Relaxed structures from a DFT study of the reaction SiHCl3* → SiHCl2* + Cl* on Si-terminated C54-TiSi2(111) precovered with 8.8 CH3 per nm²

They can include metastable forms and reference structures, such as a clean host or a free molecule. Learned potentials proposed many of the starting structures, and made any amorphous part.

A slab (C12H36Si48Ti24), relaxed in rev-vdW-DF2 with the first 30 atoms held:
120
Lattice="11.8869 0 0 -3.2621 11.4608 0 0 0 27.5" pbc="T T F"
Si 0.07 2.651 6
Si 6.014 2.651 6
Si 2.945 6.471 6
Si 8.889 6.471 6
Si -0.123 10.292 6
Si 5.82 10.292 6
Si 3.042 1.896 6.934
Si 8.986 1.896 6.934
Si -0.026 5.716 6.934
Si 5.917 5.716 6.934
Si 2.849 9.536 6.934
Si 8.792 9.536 6.934
Ti 5.072 0.384 7.256
Ti 11.016 0.384 7.256
Ti 2.004 4.204 7.256
Ti 7.947 4.204 7.256
Ti -1.065 8.024 7.256
Ti 4.879 8.024 7.256
Ti -0.968 3.448 8.19
Ti 4.975 3.448 8.19
Ti 1.907 7.269 8.19
Ti 7.85 7.269 8.19
Ti -1.162 11.089 8.19
Ti 4.782 11.089 8.19
Si 1.062 1.936 8.512
Si 7.005 1.936 8.512
Si 3.937 5.757 8.512
Si 9.88 5.757 8.512
Si 0.868 9.577 8.512
Si 6.812 9.577 8.512
Si 6.913 5.006 9.441
Si 3.832 8.862 9.403
Si 3.956 1.199 9.458
Si 9.931 1.222 9.45
Si 0.908 5.05 9.489
Si -2.131 8.783 9.457
Si 2.871 3.454 9.743
Si 5.766 7.24 9.65
Si 2.709 11.094 9.7
Si 8.678 11.064 9.699
Si 8.889 3.474 9.762
Si -0.077 7.273 9.833
Si 5.911 2.636 10.439
Si -0.069 2.675 10.497
Si 5.697 10.369 10.507
Si 2.881 6.47 10.591
Si 8.721 6.465 10.74
Si -0.212 10.348 10.845
Ti 4.893 4.899 10.988
Ti 7.642 8.802 11.018
Ti 1.875 8.898 11.002
Ti 1.944 1.199 11.079
Ti 7.967 1.181 11.105
Ti -1.035 4.902 11.386
Ti 4.771 8.088 11.801
Ti 4.972 0.425 11.878
Ti 10.913 0.379 11.852
Ti 7.823 4.254 11.949
Ti 1.86 4.424 11.915
Ti -1.309 7.853 11.932
Si 6.624 6.473 12.192
Si -2.279 10.246 12.156
Si 3.663 2.681 12.435
Si 3.666 10.36 12.368
Si 6.087 2.611 12.717
Si 9.585 2.449 12.839
Si 2.463 7.094 12.797
Si 0.144 2.64 12.937
Si 6.076 10.07 12.989
Si 0.635 8.642 13.222
Si 0.319 6.095 13.383
Si 9.635 5.699 13.564
H 8.22 7.913 13.749
H -1.948 8.375 13.742
H 4.844 7.649 13.858
C -2.613 10.877 13.949
H 11.69 0.145 14.01
C 3.276 3.722 14.048
H 2.41 4.436 14.032
C 6.738 5.681 13.992
C 9.219 7.546 14.019
H 5.245 0.113 14.069
H 7.204 4.674 14.114
C 3.796 7.354 14.148
C 2.973 11.048 14.073
H 4.161 4.313 14.31
H 5.686 5.509 14.256
H -1.735 11.401 14.347
H 6.929 0.288 14.552
H 8.994 10.052 14.619
H 8.662 1.102 14.657
C 9.004 2.147 14.674
H 7.186 6.339 14.749
H 3.932 6.434 14.733
H 2.818 10.181 14.728
C 0.526 2.424 14.829
H 3.439 8.147 14.822
H 1.466 1.872 14.948
H 3.05 3.042 14.879
C 6.169 9.914 14.924
H 8.151 2.771 14.971
C 0.471 9.304 15.019
H 0.397 10.401 15.011
H 9.313 7.579 15.117
H 6.704 8.985 15.183
H -0.259 1.846 15.333
H 0.637 3.387 15.336
C 0.633 6.04 15.3
C 9.698 5.048 15.376
H 5.161 9.853 15.361
H 6.698 10.756 15.393
H 9.774 2.229 15.45
H 10.342 4.173 15.5
H 1.699 6.241 15.485
H -0.46 8.916 15.457
H 8.684 4.767 15.693
H 1.301 9.02 15.683
H 0.386 5.089 15.78
H 0.062 6.821 15.818
H 10.044 5.836 16.055
